Calculated properties

first intermediate in the aqueous cleavage of the Ge-Ge bond of Ge(GeH3)(OH)2-GeH3 (a cluster model of germanium) by F⁻, 1 further explicit water, etchant at 1 mol/L, associative path; at this point: adduct by B3LYP-D4/C-PCM -> Ge–Ge distance to the leaving group 2.445 Å, new-bond length d(Ge–F) 2.052 Å, entering group–reaction centre–leaving group bond angle 86 °
the aqueous oxidation of the In-Sb bond of In(OH)2(H2O)-SbH2 (a cluster model of InSb) by H2O2, 3 further explicit waters, etchant at 1 mol/L, multistep oxidation by ωB97M-V/C-PCM//B3LYP-D4 (remark: this method missed its lab check; probably too high, as this functional overestimates saddles with a long O-O bond; the metal has fewer neighbors than in many solids, so may react far more easily than its film; the metal may hold too few waters; ωB97M-V's barriers on metals are below measured ones) -> free energy of activation ΔG_act (25 °C, max. rise from reactants or any prior minimum) 104.5 kJ/mol, log10 of the Eyring rate constant per bond (s⁻¹) at 25 °C and 1 M etchant -5.5
tetragonal PTO in P4mm, N replacing O (NO), substitutional on Wyckoff letter c (multiplicity 2), titanium coordination number 2, mean neighbour distance 1.97 Å by r²SCAN -> Q_Bader(N), q = +5 0.39 e
In-Ga-Zn oxide (amorphous, 4:2:3 metal atomic ratio), O atom (bonded to 2 In, 1 Ga and 1 Zn; 2.94 Å from the defect) at an O vacancy holding one H (charge -1; as H on metal; the missing O was bonded to 1 In, 1 Ga and 1 Zn; nearest metals Ga at 1.8 Å, Zn at 2.5 Å, In at 2.6 Å, Zn at 3.0 Å and In at 3.5 Å) by LAK on r2SCAN geometries (remark: such values missed their lab check; a learned potential made the glass; it may ionize in a larger cell; metals trap two of the electrons, and in HSE06 such forms are almost never as stable as charge +1; the sign means little, as η is near 1) -> electric quadrupole coupling constant C_Q of the O-17 nucleus -1.95 MHz
Si_Cu at the Al-terminated θ-CuAl₂(001)/N-terminated WC-type TaN(0001) coincidence interface, one impurity atom per 1.08 nm², near-coincidence match of 3:15 surface cells, in-plane rotation 15°, misfit accommodated by straining TaN 0.1% and -3.7% by r²SCAN (remark: not checked against measurements; an idealized interface, with no sites tried inside the TaN; may depend strongly on the coverage; the conductor would break within itself first; the fracture surfaces are metastable) -> surface segregation energy of a substitutional solute from bulk CuAl₂ onto the CuAl₂ fracture surface (< 0 when bound) -0.81 eV
titanium disilicide in Cmcm, free-standing 1.14 nm thick (110) film, 20-layer slab, Si-terminated on both sides, outermost Si–Si interlayer spacing 0.40 Å before relaxation by r²SCAN (remark: this method missed its lab check on elements' work functions) -> WF 5.02 eV
Eu:HfO₂ in the antipolar Pbca phase, 12.5 cation% Eu, with compensating V_O on 3.12% of O sites, zero external stress, random alloy modelled by one Hf₂₈Eu₄O₆₂ SQS by DFT-LDA (remark: not checked against measurements) -> total energy relative to the ferroelectric orthorhombic phase (Pca21) -2.2 meV per formula unit
a-HfO₂ on a-InGaZnO₄, O atom (bonded to 2 Ga at 1.81 to 1.82 Å with an angle of 110°; 3.7 Å from the defect's centre; 4.4 Å into the amorphous InGaZnO4 from the interface) at a Ga vacancy with added 2 H (charge -1; 4.0 Å into the amorphous InGaZnO4 from the interface) in a stack by HSE06 ΔSCF (remark: atoms' shifts narrowly missed their lab check; one small model of the interface; includes a wider rearrangement of the stack; the passivant doesn't stay bonded at the defect) -> O 1s BE shift (reference: mean peak position inside the amorphous InGaZnO₄, defect absent) -0.30 eV
melt-quenched amorphous InGaZnO₄ (quench rate 270 K/ps), In atom (with a share of the trapped electrons; neighbours O at 2.14, 2.24, 2.25 and 2.29 Å; nearest metal Ga at 2.77 Å; 2.11 Å from the defect) at an O vacancy holding one H (charge -1; as H on metal; the missing O was bonded to 1 In, 1 Ga and 2 Zn; nearest metals Ga at 1.7 Å, Zn at 1.9 Å, In at 2.1 Å, Zn at 2.2 Å and Zn at 3.4 Å) by HSE06 on r2SCAN geometries (remark: such values missed their lab check, which had only other elements; a learned potential made the glass; metals trap two of the electrons, and in HSE06 such forms are almost never as stable as charge +1) -> nuclear quadrupole interaction constant C_Q(¹¹⁵In) 239 MHz, asymmetry parameter of the nuclear quadrupole interaction 0.66
precursor complex Rh(acac)(CO)·PH₃ of the gas-phase oxidative addition to RhH(acac)(PH₂)(CO), singlet; acac: acetylacetonate by ωB97M-V//ωB97X-D3(BJ) (remark: not checked against measurements) -> H(298 K) − ΣH(free reactants, 298 K) -179.7 kJ/mol
H₃PO₄-promoted aqueous-phase hydrolysis of the Si-O linkage in the Si(OH)₃-OSi(OSiH₃)₃ cluster representing SiO₂, microsolvated by 3 extra waters, 1 mol/L etchant, associative route by ωB97M-V/SMD//B3LYP-D4 (remark: this method missed its lab check) -> ΔG‡ component at 25 °C from the electronic energy in vacuum -52.5 kJ/mol, ΔΔG‡_solv (continuum model, 25 °C) 58.1 kJ/mol, ZPE contribution to ΔG‡ at 25 °C -2.2 kJ/mol, thermal enthalpy component of the free energy barrier at 25 °C -4.0 kJ/mol, entropic contribution (−TΔS‡) to the Gibbs free energy of activation at 25 °C 68.7 kJ/mol
(110) face of silicon with every top atom singly terminated by hydrogen and a subsequent HF loading of 4.8 nm⁻², recoil ejection of H from the surface, one trajectory with 4.338 eV imparted along the outward normal to H lying 0.05 Å below the uppermost atom and held to the surface by 1 H-Si bond, 1.25 nm² surface cell at 0 K by r2SCAN molecular dynamics -> upward displacement of the H atom at 1.93 fs 0.54 Å, upward displacement of the H atom at 4.21 fs 1.06 Å, upward displacement of the H atom at 7.24 fs 1.55 Å, upward displacement of the H atom at 11.22 fs 2.00 Å, upward displacement of the H atom at 17.9 fs 2.54 Å
α-quartz silica in P3₂21, Ge–Hf defect pair (GeSi–HfSi), charge -1, spin 1/2, about C1 symmetry, nucleus: Hf with 5 O at 1.92 to 2.55 Å, part of the defect, 3.14 Å from the atom with the most spin by r2SCAN on HSE06 geometries (remark: a lower, rearranged state exists; the isotropic part lacks core polarization) -> A_iso(¹⁷⁷Hf) 4.49 MHz, ¹⁷⁷Hf anisotropic hyperfine parameter b (A∥ = a + 2b) 0.26 MHz
aqueous cleavage of the Si-O bond of Si-OH at a corner of the cube Si8O12, whose other corners bear H (a cluster model of SiO2) by H3PO4, microsolvated by 3 extra waters, 1 mol/L etchant, associative route by r2SCAN-D4/SMD//B3LYP-D4 (remark: this method missed its lab check; the change with temperature is unreliable; a structure keeps a stray imaginary mode; the vibrations don't confirm a saddle) -> log10 of the Eyring rate constant per bond (s⁻¹) at 80 °C and 1 M etchant 0.5, log10 of the Eyring rate constant per bond (s⁻¹) at 160 °C and 1 M etchant 0.6
reaction HfCp2(NH)Cl2* → HfCp2(NH)Cl* + Cl* on Hf/N-terminated HfN(100) by harmonic transition-state theory on rev-vdW-DF2 (remark: this method missed its lab check on barriers; the saddle has no imaginary mode on a rigid slab) -> log10(k1/s⁻¹), forward step, T = 200 °C 9.0, log10(k1/s⁻¹), forward step, T = 300 °C 9.5, log10(k1/s⁻¹), forward step, T = 400 °C 9.8, log10 of the reverse reaction rate per site in s⁻¹ at unit coverages and 300 °C 2.6
T-phase (P42/nmc) Hf₀.₅Zr₀.₅O₂ (001) film with 6 layers of metal ions and vacuum on both sides, Miller indices referred to a 3.6 × 3.6 × 5.2 Å cell, alternating Hf and Zr planes, 2 O replaced by NH per 26 Å² cell on each surface by one-shot HSE06 on r2SCAN+rVV10 orbitals and geometries (remark: not checked against measurements; the bare film is only metastable; it may have no barrier to the lower form; only metastable) -> E(products) − E(reactants) per O replaced by NH when the bare slab reacts with NH₃ and liberates H₂O 1.104 eV